{"formula": "Fe4Pt3Ni", "sg": "I4/mmm", "xc": "GGA-PBEsol", "density [g cm⁻³]": 14.06, "nearest-neighbor distance averaged over all atoms [Å]": 2.599, "a-axis length [Å]": 3.732, "unit cell dimension c [Å]": 14.71, "mean distance between the platinum site and the 12 closest atoms [Å]": 2.634}
{"formula": "Mg₅Zn", "sg": "Amm2", "xc": "r²SCAN", "density [g cm⁻³]": 2.487, "nearest-neighbor distance averaged over all atoms [Å]": 3.006, "a-axis length [Å]": 4.985, "lattice constant b [Å]": 3.139, "unit cell dimension c [Å]": 15.95, "mean distance between the zinc site and the 12 closest atoms [Å]": 3.044}
{"formula": "Nb2VCr", "sg": "P4/mmm", "xc": "GGA-PBEsol", "density [g cm⁻³]": 8.094, "nearest-neighbor distance averaged over all atoms [Å]": 2.668, "a-axis length [Å]": 3.085, "unit cell dimension c [Å]": 6.224, "mean distance between the chromium site and the 8 closest atoms [Å]": 2.657}
{"formula": "La₂Sc₄Sb₂S", "sg": "Cm", "xc": "r²SCAN", "density [g cm⁻³]": 5.119, "nearest-neighbor distance averaged over all atoms [Å]": 2.822, "a-axis length [Å]": 12.42, "lattice constant b [Å]": 4.062, "unit cell dimension c [Å]": 9.437, "β (conventional cell) [deg]": 92.20}
{"formula": "MoMnCu₆", "sg": "P6̄m2", "xc": "r²SCAN", "remark": "not the ground state", "density [g cm⁻³]": 8.790, "nearest-neighbor distance averaged over all atoms [Å]": 2.552, "a-axis length [Å]": 5.259, "unit cell dimension c [Å]": 4.197, "mean distance between the copper site and the 12 closest atoms [Å]": 2.606}
{"formula": "Li3ErBi2", "sg": "P-3m1", "xc": "GGA-PBEsol", "density [g cm⁻³]": 7.583, "nearest-neighbor distance averaged over all atoms [Å]": 2.864, "a-axis length [Å]": 4.644, "unit cell dimension c [Å]": 7.106, "mean distance between the erbium site and the 14 closest atoms [Å]": 3.430}
{"formula": "NbCdI₄", "sg": "C2/m", "xc": "r2SCAN+D3(BJ)", "remark": "doubtful: the cells may be in different spin or electronic states, so their differences needn't come from the stated change", "density [g cm⁻³]": 5.849, "nearest-neighbor distance averaged over all atoms [Å]": 2.858, "a-axis length [Å]": 14.96, "lattice constant b [Å]": 3.892, "unit cell dimension c [Å]": 7.773, "β (conventional cell) [deg]": 116.6}
{"formula": "K2AuGaF6", "sg": "C2/m", "xc": "GGA-PBEsol", "density [g cm⁻³]": 4.104, "a-axis length [Å]": 7.380, "unit cell dimension c [Å]": 5.927, "β (conventional cell) [deg]": 120.8, "mean distance between the potassium site and the 4 closest atoms [Å]": 2.552}
{"formula": "AgCu2Ga5", "sg": "Cm", "xc": "r²SCAN", "density [g cm⁻³]": 7.733, "nearest-neighbor distance averaged over all atoms [Å]": 2.644, "a-axis length [Å]": 8.697, "lattice constant b [Å]": 2.859, "unit cell dimension c [Å]": 10.29, "β (conventional cell) [deg]": 101.7}
{"formula": "CaYLi₂Pb₂", "sg": "P3̄m1", "xc": "r²SCAN", "density [g cm⁻³]": 6.157, "nearest-neighbor distance averaged over all atoms [Å]": 2.969, "a-axis length [Å]": 4.810, "unit cell dimension c [Å]": 7.501, "mean distance between the lead site and the 3 closest atoms [Å]": 2.777}
{"formula": "Ti₃Ru₄", "sg": "I4/mmm", "xc": "r²SCAN", "density [g cm⁻³]": 8.901, "nearest-neighbor distance averaged over all atoms [Å]": 2.576, "a-axis length [Å]": 3.068, "unit cell dimension c [Å]": 21.71, "d_avg (Ru site to first-shell neighbours) [Å]": 2.799}
{"formula": "Ti₅Ta₄Pt", "sg": "P4/mmm", "xc": "GGA-PBEsol", "density [g cm⁻³]": 11.66, "nearest-neighbor distance averaged over all atoms [Å]": 2.767, "a-axis length [Å]": 3.196, "unit cell dimension c [Å]": 16.15, "mean distance between the platinum site and the 8 closest atoms [Å]": 2.732}